Calculated properties

r²SCAN gives the (110) surface of cubic TiCrMnAl in F-43m (6.3 Å film) (remark: doubtful) an electronic density of states near the Fermi level (within about 0.2 eV) of 0.643 states/eV per atom, a spin polarisation of the electronic states near the Fermi level of -26.30 % and a largest single-site spin moment (m<sub>max</sub>) of 3.655 μ_B.

vdW-DF-cx predicts that orthorhombic In<sub>4</sub>Al<sub>2</sub>P<sub>5</sub>As in Pmm2 has a calculated widest band gap in the vicinity of the Fermi level of 0.918 eV and a calculated energy gap between occupied and unoccupied states of 0.918 eV.

r2SCAN+SOC gives neutral V<sub>Sr</sub> in orthorhombic SrAgIn<sub>2</sub> in Cmcm (32-atom cell) an electronic density of states near the Fermi level (within about 0.4 eV) of 0.390 states/eV per atom.

vdW-DF3-opt2 gives neutral V<sub>As</sub> in trigonal Ga<sub>4</sub>NP<sub>2</sub>As in P3m1 (32-atom cell) an electronic density of states near the Fermi level (within about 0.4 eV) of 0.108 states/eV per atom.

HSE gives the (10-10) surface of hexagonal AgGa<sub>3</sub>Al in P6<sub>3</sub>mc (7.7 Å film) (remark: doubtful: it includes the strain energy of another functional's geometry) a surface energy γ of 0.65 J m-2.

rMS-RPBEl gives neutral In<sub>i</sub> in tetragonal In<sub>2</sub>AlAsSb<sub>2</sub> in I-4m2 (30-atom cell, from the pure elements) (remark: doubtful: it includes the strain energy of another functional's geometry) a formation energy of 2.09 eV.

r2SCAN+D3(BJ) predicts that As<sub>Se</sub> (site 3 of 5) in monoclinic Mo<sub>3</sub>VSe<sub>7</sub>Te in Cm (1 in 28) has a unit cell dimension a of 11.61 Å, a unit-cell parameter b of 6.690 Å, a c lattice constant of 6.666 Å, an average of the 3 shortest interatomic distances from the doping site of 2.539 Å and a lattice volume change on a per-atom basis of -0.459 %.

r²SCAN gives K substituting for Rb in RbBS3 in P21/c (1 in 8) (remark: doubtful: the cell isn't fully relaxed) a substitution energy E<sub>sub</sub> of 0.13 eV.

HSE gives neutral V<sub>Mn</sub> in cubic Cs<sub>2</sub>TlMnCl<sub>6</sub> in Fm-3m (40-atom cell) an electronic density of states near the Fermi level (within about 0.4 eV) of 0.002 states/eV per atom, a M<sub>tot</sub> per cell of 15 μ_B and a largest single-site spin moment (m<sub>max</sub>) of 4.497 μ_B.

rMS-RPBEl gives Ni<sub>Al</sub> in sodalite-type Ca<sub>4</sub>Al<sub>6</sub>O<sub>13</sub> (1 in 12) (remark: doubtful: it includes the strain energy of another functional's geometry) a substitution energy E<sub>sub</sub> of 6.51 eV.

HSE predicts that monoclinic MoIr<sub>4</sub>Cu<sub>3</sub>Al<sub>4</sub> in C2 has a calculated E<sub>g</sub> of 0.00 eV.

r2SCAN+D3(BJ) predicts that a sheet of Zr2Se3Te in Cc (1 layer) has a VBM depth below vacuum of 5.52 eV.